Formula  Case  Method  Remark  Result
free-standing (010) slab of monoclinic (P21/c) HfO₂ with 6 cation layers  after adsorption of 2 H₂O per 26 Å² on each of the two surfaces  r2SCAN+rVV10  not checked against measurements  interlayer separation Δz between cation planes 1 and 2 (plane 1 at the surface, two-face average) 2.596 Å; interlayer separation Δz between cation planes 2 and 3 (plane 1 at the surface, two-face average) 2.595 Å; interlayer separation Δz between cation planes 3 and 4 (plane 1 at the surface, two-face average) 2.592 Å
free-standing (110) slab of monoclinic (P21/c) Hf₀.₅Zr₀.₅O₂ with 8 cation layers  strained -3% along both in-plane axes, Hf and Zr on alternating atomic planes, nothing adsorbed  r2SCAN+rVV10  not checked against measurements  cation sublattice layer spacing L1–L2 (L1 at the face with the higher vacuum level E_vac) 1.349 Å; cation sublattice layer spacing L2–L3 (L1 at the face with the higher vacuum level E_vac) 2.248 Å; cation sublattice layer spacing L3–L4 (L1 at the face with the higher vacuum level E_vac) 1.514 Å; cation sublattice layer spacing L4–L5 (L1 at the face with the higher vacuum level E_vac) 2.152 Å; cation sublattice layer spacing L5–L6 (L1 at the face with the higher vacuum level E_vac) 1.513 Å; cation sublattice layer spacing L6–L7 (L1 at the face with the higher vacuum level E_vac) 2.245 Å